With hybrid DFT (HSE06), we obtain for Zn on the Co site (site 2 of 3) in orthorhombic La2Co5B4 in Fmmm (1/15 substitution) an energy of substitution of 1.8 eV. With r2SCAN+SOC, we obtain for rhombohedral GaAl4P2As3 in R3m a formation energy from the elements of -0.6 eV atom⁻¹. With DFT-PBEsol, we obtain for the (10-10) surface of CoPt2Ni in R-3m (7.7 Å film) a magnetization M of 0.8 μB/atom. With PBEsol+U, we obtain for C on the N site in tetragonal HfMoN in P4/nmm (1/8 substitution) a near-Fermi-level density of states (DOS, window half-width ≈ 0.4 eV) of 0.420 states/eV per atom. Calculations on a neutral In antisite on the As site (site 3 of 6) in monoclinic In6GaNAs6 in Cm (42 atoms per supercell) with DFT-PBEsol yield a theoretical E_gap (HOMO-LUMO) of 0.000 eV. Calculations on Sb on the W site (next to 4 S and 2 Se) in a sheet of WSSe (x_Sb = 12.5%) with vdW-DF-cx yield a WF of 5.3 eV. Calculations on monoclinic Pb3CdSSe3 in Cm with DFT-PBEsol yield a harmonic mean of the directional hole effective masses of 0.250 mₑ, a G_Hill of 23.83 GPa, an E_VRH of 62.78 GPa, a VRH Poisson's ratio of 0.317 and an aggregate compressional wave velocity VP of 3.341 km s⁻¹. With DFT (r2SCAN), we obtain for a (11-20) slab of rhombohedral PtPdSi4 in R-3m (slab thickness = 8.2 Å) a near-Fermi-level density of states (DOS, window half-width ≈ 0.2 eV) of 0.209 states/eV per atom. Calculations on a (0001) slab of trigonal Na3ScBr6 in P-31c (slab thickness = 12.9 Å) with CHGNet 0.3.0 (machine-learned potential) yield a specific surface energy of 0.0 J/m^2. Calculations on trigonal Pt2InS3 in P-3m1 with HLE17 yield a near-Fermi-level density of states (DOS, window half-width ≈ 0.4 eV) of 0.347 states/eV per atom. With hybrid DFT (HSE06), we obtain for cubic TiFeTe in F-43m a cell length a of 5.797 Å. With PBEsol+D3(BJ), we obtain for a (1 1 0) slab of tetragonal Ga2PSb in I-42d (slab thickness = 12.3 Å) a VBM depth below vacuum of 4.8 eV. Calculations on substitutional Mn in hexagonal-diamond germanium (1/48 substitution) with LC-ωPBE (remark: doubtful: the k-mesh, or the interpolation on it, may be too coarse) yield a net spin magnetisation per cell of 3 Bohr magnetons and a maximum site-projected spin moment of 3.902 Bohr magnetons. With DFT (r2SCAN), we obtain for cubic Mn3FeIr12 in Im-3m a magnetization M of 0.6 μB/atom. Calculations on the (001) surface of Rh in Fm-3m (9.4 Å film) with DFT (r2SCAN) yield a nearest-neighbor distance averaged over all atoms of 2.640 Å, a geometric slab thickness excluding atomic radii of 7.458 Å and a shortest interatomic contact of 2.628 Å. With DFT (r2SCAN), we obtain for B on the Be site in tetragonal BeCdSe2 in I-42d (1/8 substitution) an energy of substitution of 3.8 eV.